[rev-vdW-DF2//r2SCAN+rVV10] CO2 adsorbed on the clean AlN(10-10) surface, coverage 1.08 per nm², intact (remark: not checked against measurements): adsorption energy (negative if bound) = -2.51 eV
[r2SCAN+rVV10] EtSH adsorbed on bare monoclinic WO3(001), coverage 0.92 per nm², intact (remark: not checked against measurements): adsorption energy (negative if bound) = -1.14 eV
[RPA@PBEsol//r2SCAN+rVV10] RuO4 adsorbed on hydroxylated anatase TiO2(001), with 4.7 terminal OH per nm², coverage 0.78 per nm², intact (remark: not checked against measurements; the real surface's reconstruction is left out): adsorption energy (negative if bound) = -0.41 eV
[RPA+rSE@PBEsol//r2SCAN+rVV10] GaMe3 adsorbed on β-Si3N4(0001) with 6.0 NH2 and 6.0 NH per nm², coverage 0.67 per nm², intact (remark: not checked against measurements): adsorption energy (negative if bound) = -1.03 eV
[rev-vdW-DF2] HI adsorbed on the Al-terminated (001) face of θ-CuAl2 after fluorine preadsorption to 10.9 atoms per nm², 1.46 nm² cell (remark: this method missed its lab check on clean surfaces; the surface itself rearranges; the layer rearranges into a lower form than its reference; the search may have missed a lower arrangement of the layer; may include a further rebuilding of the surface): adsorption energy (negative if bound) = -0.03 eV
[ωB97M-V//r2SCAN+rVV10] ZrCl4 on Si(100)-(2×1) bearing an OH–H pair on every dimer in the same-side (non-alternating) arrangement along the row, coverage 0.85 per nm², intact (remark: not checked against measurements): adsorption energy (negative if bound) = -1.47 eV
[rev-vdW-DF2//r2SCAN+rVV10] 1,3-dimethylimidazol-2-ylidene adsorbed on amorphous SiO2 with 4.1 Si-CH3 per nm², coverage 0.69 per nm², intact (remark: not checked against measurements; one small patch, and a learned potential made the glass): adsorption energy (negative if bound) = -0.86 eV
[rev-vdW-DF2] H adatom on clean β-Mo2N(001), coverage 0.69 per nm² (remark: the same calculation in r2SCAN+rVV10 missed its lab check; the surface is metastable, as it has a lower form): adsorption energy (negative if bound) = -2.90 eV, adsorption energy (against half a free H2 molecule) = -0.47 eV